{"formula": "reaction Al(CH3)2ClF* + ZrF3* → Zr(CH3)F3* + Al(CH3)ClF* on Al-terminated D023-ZrAl3(110)", "xc": "harmonic transition-state theory on RPBE//rev-vdW-DF2", "remark": "the saddle is only one stage's, and another may be higher; the barrier may be too low, as DFT didn't follow the whole path; DFT didn't follow the whole path", "log10 of the site-normalized forward rate constant in s⁻¹ at unit coverages, 200 °C": -0.4, "log10 of the site-normalized forward rate constant in s⁻¹ at unit coverages, 300 °C": 1.8, "log10 of the site-normalized forward rate constant in s⁻¹ at unit coverages, 400 °C": 3.3, "log10 of the reverse reaction rate per site in s⁻¹ at unit coverages and 300 °C": -0.1}
{"formula": "elementary step Ir(CH2CHCH2)(CO)3* → Ir(CH2CHCH)(CO)3* + H* on O-covered Ir(111) with 7.4 preadsorbed O atoms per nm²", "case": "1.61 nm² cell", "xc": "harmonic transition-state theory on optB88-vdW//rev-vdW-DF2", "remark": "the same calculation in rev-vdW-DF2 missed its lab check on clean surfaces' barriers; a ligand is bound by another atom than usual; an adsorbed state may be short-lived; the barrier may be far too high, as the path may not begin at the reactant's lowest pose; may be too fast, as any rise to the separated fragments isn't counted", "log₁₀ of the forward rate constant kf (s⁻¹) at 200 °C": -0.6, "log₁₀ of the forward rate constant kf (s⁻¹) at 300 °C": 1.9, "log₁₀ of the forward rate constant kf (s⁻¹) at 400 °C": 3.6}
{"formula": "Si2Cl6* → SiCl2SiCl3* + Cl* on Ni/Si-terminated NiSi(111) with 0.6 iPr-dad per nm²", "case": "1.54 nm² cell, iPr-dad: 1,4-diisopropyl-1,4-diazabutadiene", "xc": "harmonic transition-state theory on RPBE//rev-vdW-DF2", "remark": "may be too fast, as any rise to the separated fragments isn't counted; the reactant is unbound in this method, so this means little", "log₁₀ of the forward rate constant kf (s⁻¹) at 200 °C": 1.7, "log₁₀ of the forward rate constant kf (s⁻¹) at 300 °C": 3.6, "log₁₀ of the forward rate constant kf (s⁻¹) at 400 °C": 5.0}
{"formula": "SiH4* → SiH3* + H* elementary reaction on Si-terminated PtSi ((011) facet, axes b < a < c) with an F precoverage of 5.7 per nm²", "case": "1.58 nm² cell", "xc": "harmonic transition-state theory on rev-vdW-DF2", "remark": "this method missed its lab check on clean surfaces' barriers; the surface itself rearranges; the layer rearranges into a lower form than its reference; it may split as it lands; the layer has a lower arrangement that the search missed; counts from the reactant's rearranged layer", "log₁₀ of the forward rate constant kf (s⁻¹) at 200 °C": 6.3, "log₁₀ of the forward rate constant kf (s⁻¹) at 300 °C": 7.1, "log₁₀ of the forward rate constant kf (s⁻¹) at 400 °C": 7.7}
{"formula": "reaction Ru(dmpd)2* + O* → Ru(dmpd)* + CH3C(CH2)CHC(CH3)CH2O* on Ru(0001) precovered with 5.0 O per nm²", "case": "1.59 nm² cell, dmpd: 2,4-dimethylpentadienyl", "xc": "harmonic transition-state theory on RPBE//rev-vdW-DF2", "remark": "the barrier may be far too high, as the path may not begin at the reactant's lowest pose; the path may rise further; only an estimate, as no saddle converged; may be too fast, as any rise to the separated fragments isn't counted", "log10 of the site-normalized forward rate constant in s⁻¹ at unit coverages, 200 °C": 5.9, "log10 of the site-normalized forward rate constant in s⁻¹ at unit coverages, 300 °C": 7.4, "log10 of the site-normalized forward rate constant in s⁻¹ at unit coverages, 400 °C": 8.5}
{"formula": "the reaction AlCl3* → AlCl2* + Cl* on Al/Ni-terminated NiAl(110) precovered with 3.0 (EtCp) per nm²", "case": "1.64 nm² cell", "xc": "harmonic transition-state theory on rev-vdW-DF2", "remark": "this method missed its lab check on clean surfaces' barriers; may be too fast, as any rise to the separated fragments isn't counted", "log₁₀ of the forward rate constant kf (s⁻¹) at 200 °C": 6.9, "log₁₀ of the forward rate constant kf (s⁻¹) at 300 °C": 7.9, "log₁₀ of the forward rate constant kf (s⁻¹) at 400 °C": 8.6}
{"formula": "PFO* → PF* + O* on Pt(111)", "xc": "harmonic transition-state theory on r²SCAN+rVV10//rev-vdW-DF2", "remark": "the same calculation in rev-vdW-DF2 missed its lab check on barriers", "log₁₀ of the forward rate constant kf (s⁻¹) at 200 °C": -7.9, "log₁₀ of the forward rate constant kf (s⁻¹) at 300 °C": -4.3, "log₁₀ of the forward rate constant kf (s⁻¹) at 400 °C": -1.7, "log10 of the reverse reaction rate per site in s⁻¹ at unit coverages and 300 °C": 0.9}
{"formula": "the reaction CCCHC(O)CO* → CCCHCO* + CO* on Rh(100)", "xc": "harmonic transition-state theory on r²SCAN+rVV10//rev-vdW-DF2", "remark": "the same calculation in rev-vdW-DF2 missed its lab check on barriers", "log₁₀ of the forward rate constant kf (s⁻¹) at 200 °C": 11.2, "log₁₀ of the forward rate constant kf (s⁻¹) at 300 °C": 11.6, "log₁₀ of the forward rate constant kf (s⁻¹) at 400 °C": 11.8, "log10 of the reverse reaction rate per site in s⁻¹ at unit coverages and 300 °C": 0.9}
{"formula": "reaction MoCp(CO)2(NO)* + O* → MoCp(CO)(NO)* + CO2* on Mo(111)", "xc": "harmonic transition-state theory on rev-vdW-DF2", "remark": "this method missed its lab check on barriers; an adsorbate's ring lies on the surface, and has nearly left its metal; a much lower path may exist; the path's real top is probably higher; only an estimate, as no saddle converged", "log10 of the site-normalized forward rate constant in s⁻¹ at unit coverages, 200 °C": -15.5, "log10 of the site-normalized forward rate constant in s⁻¹ at unit coverages, 300 °C": -10.6, "log10 of the site-normalized forward rate constant in s⁻¹ at unit coverages, 400 °C": -7.2}
{"formula": "the reaction Mo(C6H6)2* → Mo(C6H6)* + C6H6* on Si-terminated tetragonal MoSi2(112) precovered with 4.8 H per nm²", "case": "1.65 nm² cell", "xc": "harmonic transition-state theory on rev-vdW-DF2", "remark": "this method missed its lab check on clean surfaces' barriers; the path may rise further; only an estimate, as no saddle converged; may be too fast, as any rise to the separated fragments isn't counted", "log₁₀ of the forward rate constant kf (s⁻¹) at 200 °C": -7.6, "log₁₀ of the forward rate constant kf (s⁻¹) at 300 °C": -4.1, "log₁₀ of the forward rate constant kf (s⁻¹) at 400 °C": -1.6, "log10(reaction probability per collision from the gas) at 300 °C, site blocking by the layer ignored": -11.6}
{"formula": "the reaction NH3* + O* → NH2* + OH* on Al-terminated Ni2Al3(10-11)", "xc": "harmonic transition-state theory on r²SCAN+rVV10//rev-vdW-DF2", "remark": "the same calculation in rev-vdW-DF2 missed its lab check on barriers", "log10 of the site-normalized forward rate constant in s⁻¹ at unit coverages, 200 °C": 8.3, "log10 of the site-normalized forward rate constant in s⁻¹ at unit coverages, 300 °C": 8.9, "log10 of the site-normalized forward rate constant in s⁻¹ at unit coverages, 400 °C": 9.3, "log10 of the reverse reaction rate per site in s⁻¹ at unit coverages and 300 °C": 8.0}
{"formula": "elementary step CH3(ads) → CH2(ads) + H(ads) on Al3Sc(111) terminated by both Al and Sc, at CH3 precoverage of 8.6 nm⁻²", "case": "1.16 nm² cell", "xc": "harmonic transition-state theory on rev-vdW-DF2", "remark": "this method missed its lab check on clean surfaces' barriers", "log₁₀ of the forward rate constant kf (s⁻¹) at 200 °C": 2.7, "log₁₀ of the forward rate constant kf (s⁻¹) at 300 °C": 4.5, "log₁₀ of the forward rate constant kf (s⁻¹) at 400 °C": 5.8, "log10 of the reverse reaction rate per site in s⁻¹ at unit coverages and 300 °C": 2.7}
{"formula": "Al(CH3)2Cl* → Al(CH3)2* + Cl*, Al/Cu-terminated θ-CuAl2(101)", "xc": "harmonic transition-state theory on RPBE//rev-vdW-DF2", "log₁₀ of the forward rate constant kf (s⁻¹) at 200 °C": 12.7, "log₁₀ of the forward rate constant kf (s⁻¹) at 300 °C": 12.8, "log₁₀ of the forward rate constant kf (s⁻¹) at 400 °C": 12.9, "log10 of the reverse reaction rate per site in s⁻¹ at unit coverages and 300 °C": 12.4, "log10 of the reactive uptake coefficient per gas-surface collision at T = 300 °C": -0.6}
{"formula": "CH2CCHCCH2* → CH2CCHCCH* + H* on η2-CuAl(001) (Al/Cu-terminated, axis convention b < c < a)", "xc": "harmonic transition-state theory on optB88-vdW//rev-vdW-DF2", "remark": "the same calculation in rev-vdW-DF2 missed its lab check on barriers", "log₁₀ of the forward rate constant kf (s⁻¹) at 200 °C": 0.0, "log₁₀ of the forward rate constant kf (s⁻¹) at 300 °C": 2.3, "log₁₀ of the forward rate constant kf (s⁻¹) at 400 °C": 4.0, "log10 of the reverse reaction rate per site in s⁻¹ at unit coverages and 300 °C": 5.1}
{"formula": "the reaction HCN* → CN* + H* on Al/Ru-terminated RuAl(110)", "xc": "harmonic transition-state theory on optB88-vdW//rev-vdW-DF2", "remark": "the same calculation in rev-vdW-DF2 missed its lab check on barriers", "log₁₀ of the forward rate constant kf (s⁻¹) at 200 °C": 4.3, "log₁₀ of the forward rate constant kf (s⁻¹) at 300 °C": 6.0, "log₁₀ of the forward rate constant kf (s⁻¹) at 400 °C": 7.2, "log10 of the reverse reaction rate per site in s⁻¹ at unit coverages and 300 °C": 6.1, "log10 of the reactive uptake coefficient per gas-surface collision at T = 300 °C": 0.0}
{"formula": "reaction SiCl4* → SiCl3* + Cl* on Si-terminated IrSi(011) (axes b < a < c) precovered with 3.8 PF3 per nm²", "case": "1.57 nm² cell", "xc": "harmonic transition-state theory on RPBE//rev-vdW-DF2", "remark": "may be too fast, as any rise to the separated fragments isn't counted; the reactant is unbound in this method, so this means little", "log₁₀ of the forward rate constant kf (s⁻¹) at 200 °C": -13.3, "log₁₀ of the forward rate constant kf (s⁻¹) at 300 °C": -8.9, "log₁₀ of the forward rate constant kf (s⁻¹) at 400 °C": -5.8}
{"formula": "Al(CH3)2Cl* → Al(CH3)2* + Cl* step on Al-terminated Al3Ti(110) at a N(CH3)2 precoverage of 3.6 nm⁻²", "case": "1.4 nm² cell", "xc": "harmonic transition-state theory on optB88-vdW//rev-vdW-DF2", "remark": "the same calculation in rev-vdW-DF2 missed its lab check on clean surfaces' barriers; an adsorbed state may be short-lived; the layer rearranges into a higher form than its reference, and a lower one may exist; may be too fast, as any rise to the separated fragments isn't counted", "log₁₀ of the forward rate constant kf (s⁻¹) at 200 °C": 6.4, "log₁₀ of the forward rate constant kf (s⁻¹) at 300 °C": 7.1, "log₁₀ of the forward rate constant kf (s⁻¹) at 400 °C": 7.6}
{"formula": "reaction Hf(CH3)2Cp2* → Hf(CH3)2(Cp)* + (Cp)* on Hf/N-terminated HfN(100)", "xc": "harmonic transition-state theory on r²SCAN+rVV10//rev-vdW-DF2", "remark": "the same calculation in rev-vdW-DF2 missed its lab check on barriers; an adsorbed state has a lower form, perhaps behind a barrier; the saddle is mainly another motion than the bond's breaking", "log₁₀ of the forward rate constant kf (s⁻¹) at 200 °C": 3.7, "log₁₀ of the forward rate constant kf (s⁻¹) at 300 °C": 5.2, "log₁₀ of the forward rate constant kf (s⁻¹) at 400 °C": 6.3}
{"formula": "surface reaction CCHCHCHCC_ads → CCCHCHCC_ads + H_ads on C54-type TiSi2(131) terminated by both Si and Ti atoms (axis convention a < b < c)", "xc": "harmonic transition-state theory on optB88-vdW//rev-vdW-DF2", "remark": "the same calculation in rev-vdW-DF2 missed its lab check on barriers; the surface itself rearranges; a much lower path may exist", "log₁₀ of the forward rate constant kf (s⁻¹) at 200 °C": -1.1, "log₁₀ of the forward rate constant kf (s⁻¹) at 300 °C": 1.4, "log₁₀ of the forward rate constant kf (s⁻¹) at 400 °C": 3.2, "log10 of the reverse reaction rate per site in s⁻¹ at unit coverages and 300 °C": 3.4}
{"formula": "reaction Ru(CO)4* → Ru(CO)3* + CO* on Ru/Si-terminated CsCl-type RuSi(110) precovered with 6.2 CH3 per nm²", "case": "0.97 nm² cell", "xc": "harmonic transition-state theory on r²SCAN+rVV10//rev-vdW-DF2", "remark": "the same calculation in rev-vdW-DF2 missed its lab check on clean surfaces' barriers; the surface itself rearranges; an adsorbed state may be short-lived; the layer rearranges into a higher form than its reference, and a lower one may exist; no saddle, as the path falls straight to the products; may be too fast, as any rise to the separated fragments isn't counted", "log₁₀ of the forward rate constant kf (s⁻¹) at 200 °C": 13.0, "log₁₀ of the forward rate constant kf (s⁻¹) at 300 °C": 13.1, "log₁₀ of the forward rate constant kf (s⁻¹) at 400 °C": 13.1}
{"formula": "elementary step MoO2Cl2* → MoOCl2* + O* on the Si termination of Mo3Si(110) at 17.7 nm⁻² Mo precoverage", "case": "1.35 nm² cell", "xc": "harmonic transition-state theory on rev-vdW-DF2", "remark": "this method missed its lab check on clean surfaces' barriers; an adsorbed state may be short-lived; it may split as it lands; the barrier may be far too high, as the path may not begin at the reactant's lowest pose; may be too fast, as any rise to the separated fragments isn't counted", "log₁₀ of the forward rate constant kf (s⁻¹) at 200 °C": 7.6, "log₁₀ of the forward rate constant kf (s⁻¹) at 300 °C": 8.4, "log₁₀ of the forward rate constant kf (s⁻¹) at 400 °C": 9.0}
{"formula": "Co(CH2CHCH2)(CO)3* dissociation to Co(CH2CHCH)(CO)3* and H* on the Co/Si-terminated CoSi(100) surface with 14.1 preadsorbed Si atoms per nm²", "case": "1.56 nm² cell", "xc": "harmonic transition-state theory on rev-vdW-DF2", "remark": "this method missed its lab check on clean surfaces' barriers; the surface itself rearranges", "log₁₀ of the forward rate constant kf (s⁻¹) at 200 °C": 3.7, "log₁₀ of the forward rate constant kf (s⁻¹) at 300 °C": 5.4, "log₁₀ of the forward rate constant kf (s⁻¹) at 400 °C": 6.7, "log10 of the reactive uptake coefficient per gas-surface collision at T = 300 °C": -5.4}
{"formula": "cyclo[CH(SiCl2)CHCHCHCH](ads) → cyclo[CH(SiCl)CHCHCHCH](ads) + Cl(ads) on Si-terminated HfSi(210) (axis convention b < c < a)", "xc": "harmonic transition-state theory on rev-vdW-DF2", "remark": "this method missed its lab check on barriers", "log₁₀ of the forward rate constant kf (s⁻¹) at 200 °C": 12.3, "log₁₀ of the forward rate constant kf (s⁻¹) at 300 °C": 12.4, "log₁₀ of the forward rate constant kf (s⁻¹) at 400 °C": 12.4, "log10 of the reverse reaction rate per site in s⁻¹ at unit coverages and 300 °C": 8.6}